Compound & Case & Theory & Remark & Result \\
\hline
thermal ALD of Ir on Ir(111) from Ir(EtCp)(cod), then HCHO & doses: 10 Pa for 2 s then 100 Pa for 10 s, with 5 s purges, cod: 1,5-cyclooctadiene & a mean-field microkinetic model on rev-vdW-DF2 (worse than guessing on published processes) & this model missed its lab check; the model has no sink for the precursor's carbon, so any that stays limits growth; no growth of Ir, with solid C favoured; that may be false, as this functional puts deposition too far uphill & net growth per cycle (GPC) of Ir at 100 °C 0.00 atoms/nm²; net growth per cycle (GPC) of Ir at 200 °C 0.00 atoms/nm²; net growth per cycle (GPC) of Ir at 300 °C 0.00 atoms/nm²; net growth per cycle (GPC) of Ir at 400 °C 0.00 atoms/nm² \\
thermal IrSi ALD on IrSi(011) (Si termination, b < a < c) with IrCp(C2H4)2 precursor followed by SiH$_3$Cl co-reactant & doses: 10 Pa for 2 s then 100 Pa for 10 s, with 5 s purges & a mean-field microkinetic model on optB88-vdW//rev-vdW-DF2 (worse than guessing on published processes) & this model missed its lab check; growth from the precursor alone may be false; the model has no sink for the precursor's carbon, so any that stays limits growth; some by-products' volatility is assumed; no growth of IrSi, with solid C favoured; that may be false, as this functional puts deposition too far uphill & net growth per cycle (GPC) of Ir at 200 °C 0.0097 atoms/nm²; net growth per cycle (GPC) of Si at 200 °C 0.016 atoms/nm² \\